- BaMg2BiSb (P3m1): r2SCAN and r2SCAN+rVV10 highest polar longitudinal optical phonon frequency 256 cm⁻¹
- laihunite (Fe₃Si₂O₈): r2SCAN+U rms displacement of Fe along the a axis at 298 K 0.074 Å, RMS atomic displacement (Fe, b axis, 298 K) 0.067 Å, u_rms of Fe along c at 298 K 0.067 Å, rms displacement of Si along the a axis at 298 K 0.067 Å, RMS atomic displacement (Si, b axis, 298 K) 0.061 Å, u_rms of Si along c at 298 K 0.060 Å
- CdMgTe₂ (Pmn2₁, #31), hole transport: r2SCAN + SOC thermoelectric power (TEP) at 900 K with doping of 1e+18 per cubic centimetre 658 μV/K, thermoelectric power (TEP) at 900 K with doping of 1e+19 per cubic centimetre 460 μV/K, thermoelectric power (TEP) at 900 K with doping of 1e+20 per cubic centimetre 268 μV/K, thermoelectric power (TEP) at 900 K with doping of 1e+21 per cubic centimetre 101 μV/K
- CaGeIrO₆ (P-31c, #163), at 600 K: r2SCAN median vg (heat carriers, lowest-κ direction) 1.8 km/s, median lifetime of the phonons responsible for heat conduction along the hardest heat-flow direction 7.5 ps
- SnGe₄O₉ (C2, #5): r2SCAN (remark: signs depend on the cell's orientation) electronic EO coefficient r61^el -0.29 pm/V, electronic EO coefficient r63^el -0.04 pm/V, electronic EO coefficient r22^el -0.25 pm/V, electronic EO coefficient r41^el -0.03 pm/V, electronic EO coefficient r43^el 0.02 pm/V, electronic EO coefficient r12^el -0.29 pm/V
- As₂O₃ (P2₁, #4): r2SCAN and r2SCAN+rVV10 (remark: signs depend on the cell's orientation) Pockels coefficient r43 -0.01 pm/V, Pockels coefficient r41 0.00 pm/V
- CaO₂ (Immm, #71), negative charge carriers (e⁻): r2SCAN + SOC thermoelectric power (TEP) at 900 K with doping of 1e+18 per cubic centimetre -724 μV/K, thermoelectric power (TEP) at 900 K with doping of 1e+19 per cubic centimetre -526 μV/K, thermoelectric power (TEP) at 900 K with doping of 1e+20 per cubic centimetre -330 μV/K, thermoelectric power (TEP) at 900 K with doping of 1e+21 per cubic centimetre -147 μV/K
- ZrHfO₄ (P2₁, #4), at 600 K: r2SCAN phonon thermal conductivity 4.5 W m-1 K-1, isotope-pure lattice thermal conductivity (LTC) 4.5 W m-1 K-1, lattice thermal conductivity at a grain size of 100 nm 3.6 W m-1 K-1, lattice thermal diffusivity αL 1.3 mm²/s, isochoric heat capacity Cv 3.40 MJ/(m³ K), heat-capacity-weighted mean anharmonic linewidth relative to frequency (%) 4.0
- FeS (Cmme, #67): r2SCAN+rVV10 mean phonon frequency ⟨ω⟩ for Fe atoms 198 cm⁻¹, mean phonon frequency ⟨ω⟩ for S atoms 263 cm⁻¹
- Ta₆Cs₈O₁₉ (I4/m, #87), at 600 K: r2SCAN phonon thermal conductivity 0.40 W m-1 K-1, isotope-pure lattice thermal conductivity (LTC) 0.40 W m-1 K-1, lattice thermal conductivity at a grain size of 100 nm 0.39 W m-1 K-1, lattice thermal diffusivity αL 0.22 mm²/s, isochoric heat capacity Cv 1.84 MJ/(m³ K), heat-capacity-weighted mean anharmonic linewidth relative to frequency (%) 6.7
- PrCuAl3 (I4mm): r2SCAN highest phonon frequency ω_max 348 cm⁻¹, mean vibrational frequency 207 cm⁻¹, ΘD from the first moment of the phonon DOS 398 K, largest phonon band gap 22 cm⁻¹, vibrational energy at 0 K 38.5 meV per atom, specific heat at constant volume at 298 K 0.398 kJ/(kg K)
- β-VLi₃O₄: r2SCAN 11 component of the elastic stiffness tensor in Voigt notation 125 GPa, 12 component of the elastic stiffness tensor in Voigt notation 52.7 GPa, 13 component of the elastic stiffness tensor in Voigt notation 45.1 GPa, 22 component of the elastic stiffness tensor in Voigt notation 122 GPa, 23 component of the elastic stiffness tensor in Voigt notation 43.6 GPa, 33 component of the elastic stiffness tensor in Voigt notation 103 GPa
- Sr₂NH (R-3m, #166), at 300 K: r2SCAN phonon thermal conductivity along the a axis 8.8 W m-1 K-1, lattice thermal conductivity along [010] 8.8 W m-1 K-1, lattice thermal conductivity along the c axis 4.2 W m-1 K-1
- FeB-type HfSi (Pnma, #62): HSE06 + SOC S_undoped(300 K) with DOS scattering -13 μV/K, S_undoped(600 K) with DOS scattering -20 μV/K, S_undoped(900 K) with DOS scattering -23 μV/K
- scheelite-type VSmO₄, at 300 K: r2SCAN frequency below which phonons contribute 50% of κL in 100 nm grains 84 cm⁻¹, frequency below which phonons contribute 90% of κL in 100 nm grains 277 cm⁻¹
- NbTi₃N₄ (Pm-3m, #221): r2SCAN ZPE-induced relative change in equilibrium volume 0.71 % of volume, equilibrium volume at 300 K 9.94 Å3/atom, density at 300 K 6.11 g/cc, bulk modulus K0 in the static approximation 302 GPa, volumetric elastic modulus at 0 K 295 GPa, volumetric elastic modulus at 300 K 291 GPa
- MoTeS (R3m, #160): r2SCAN and r2SCAN+rVV10 max. EO coefficient rij 7.41 pm/V, largest product of the cubed refractive index and the Pockels coefficient 159 pm/V, largest n³r divided by the dielectric constant along the field 20.1 pm/V
- tetragonal Na₃SbS₄ (P-42₁c, #114): r2SCAN F_vib including zero-point energy at 50 K 30 meV per atom, F_vib including zero-point energy at 100 K 26 meV per atom, F_vib including zero-point energy at 200 K 4 meV per atom, F_vib including zero-point energy at 298 K -28 meV per atom, F_vib including zero-point energy at 600 K -169 meV per atom, F_vib including zero-point energy at 1000 K -416 meV per atom
- NiMn₂Ti₃P₆O₂₄ (R3, #146), at 600 K: r2SCAN+U a-axis κph within one 100 nm crystallite 1.6 W m-1 K-1, lattice thermal conductivity κL of an individual 100 nm crystallite along the b axis 1.6 W m-1 K-1, lattice thermal conductivity κL of an individual 100 nm crystallite along the c axis 1.4 W m-1 K-1
- NpPO₄F (P2₁/c, #14): r2SCAN (remark: without LO-TO splitting) ω_max(Γ) 1171 cm⁻¹
- Rb3MnO3 (P21/c): r2SCAN+U root-mean-square displacement of Rb along one axis at 298 K 0.132 Å, root-mean-square displacement of Mn along one axis at 298 K 0.098 Å, root-mean-square displacement of O along one axis at 298 K 0.123 Å
- W2C (Pbcn): r2SCAN root-mean-square displacement of W along one axis at 0 K 0.027 Å, root-mean-square displacement of C along one axis at 0 K 0.048 Å
- GeAsS (Pnna, #52), negative charge carriers (e⁻): r2SCAN + SOC peak τ-scaled power factor σS²/τ at 300 K 15 ×10¹⁰ W/(m K² s), peak τ-scaled power factor σS²/τ at 600 K 34 ×10¹⁰ W/(m K² s), peak τ-scaled power factor σS²/τ at 900 K 44 ×10¹⁰ W/(m K² s)
- Bi₃SbO₇ (P-1, #2), hole transport: HSE06 + SOC thermoelectric power (TEP) at 300 K with doping of 1e+18 per cubic centimetre 695 μV/K, thermoelectric power (TEP) at 300 K with doping of 1e+19 per cubic centimetre 496 μV/K, thermoelectric power (TEP) at 300 K with doping of 1e+20 per cubic centimetre 299 μV/K, thermoelectric power (TEP) at 300 K with doping of 1e+21 per cubic centimetre 108 μV/K